## tetragonal Ti-V-Rh compound Ti5VRh6 in P4/mmm
DFT (r2SCAN) results
shear modulus: 61 GPa
E-modulus: 165 GPa

## rhombohedral cadmium indium tin oxide CdIn2SnO6 in R3
DFT (r2SCAN) results
shear modulus: 60 GPa
E-modulus: 160 GPa

## VCoAs in Pnma
DFT (r2SCAN) results
shear modulus: 107 GPa
E-modulus: 266 GPa

## monoclinic Au-In-Ga compound Au2InGa in P2_1/m
r2SCAN+rVV10 results
shear modulus: 24 GPa
E-modulus: 66 GPa

## Ca35RuN12Te18 in P1
r2SCAN+rVV10 results
shear modulus: 34 GPa
E-modulus: 82 GPa

## hexagonal La-Pd-In compound LaPd2In in P6_3/mmc
DFT (r2SCAN) results
shear modulus: 31 GPa
E-modulus: 84 GPa

## hexagonal Hf-Pb compound Hf2Pb in P6_3/mmc
DFT (r2SCAN) results
shear modulus: 51 GPa
E-modulus: 132 GPa

## corundum-type Ti2O3 in R-3c
DFT (r2SCAN) results
shear modulus: 97 GPa
E-modulus: 255 GPa
expt.: shear modulus = 93.92 GPa (α-Al2O3 type, 300 K, Hill average of single-crystal constants, ultrasonic pulse)

## cubic actinium aluminum oxide AcAlO3 in Pm-3m
r2SCAN+rVV10 results
shear modulus: 139 GPa
E-modulus: 340 GPa

## trigonal rubidium aluminum germanide RbAl2Ge2 in P-3m1
DFT (r2SCAN) results
shear modulus: 13 GPa
E-modulus: 35 GPa

## triclinic Cs3BaCu4S8O32 in P1
r2SCAN+U results
shear modulus: 22 GPa
E-modulus: 55 GPa

## orthorhombic aluminum tantalum oxide AlTaO4 in Pbcn
r2SCAN+rVV10 results
shear modulus: 144 GPa
E-modulus: 366 GPa

## tetragonal nickel iron oxide NiFe2O4 in P4_122
r2SCAN+rVV10 results
shear modulus: 71 GPa
E-modulus: 192 GPa
expt.: NiFe2O4 (Fd-3m): Young's modulus = 180 GPa; NiFe2O4 (trevorite, Fd-3m): shear modulus = 71.3 GPa (ultrasonic)

## tetragonal magnesium zirconium nitride MgZr3N4 in I4/mmm
DFT (r2SCAN) results
shear modulus: 173 GPa
E-modulus: 419 GPa

## tetragonal Zn5SeS4 in I-4
r2SCAN+rVV10 results
shear modulus: 34 GPa
E-modulus: 89 GPa

## tetragonal Dy-Zn compound Dy5Zn3 in I4/mcm
DFT (r2SCAN) results
shear modulus: 17 GPa
E-modulus: 47 GPa

## monoclinic N2S3O5 in P2_1/c
r2SCAN+rVV10 results
shear modulus: 9 GPa
E-modulus: 22 GPa

## orthorhombic barium gadolinium silver telluride BaGdAgTe3 in Cmcm
r2SCAN+rVV10 results
shear modulus: 20 GPa
E-modulus: 51 GPa

## cubic W-Mo-Pt compound W7Mo24Pt in Fm-3m
DFT-PBEsol results
shear modulus: 128 GPa
E-modulus: 336 GPa

## orthorhombic ruthenium antimonide RuSb in Pnma
r2SCAN+rVV10 results
shear modulus: 61 GPa
E-modulus: 162 GPa

## tetragonal BeCu2SiTe4 in I-42m
r2SCAN+rVV10 results
shear modulus: 32 GPa
E-modulus: 81 GPa

## Bi7FeSb24Se48 in Cm
r2SCAN+rVV10 results
shear modulus: 9 GPa
E-modulus: 26 GPa

## monoclinic radium yttrium oxide Ra5YO6 in C2/m
DFT (r2SCAN) results
shear modulus: 35 GPa
E-modulus: 91 GPa

## berlinite (AlPO4) in P3121
r2SCAN+rVV10 results
shear modulus: 33 GPa
E-modulus: 77 GPa
expt.: shear modulus = 33 GPa (berlinite, 298 K, isotropic average, constant electric field)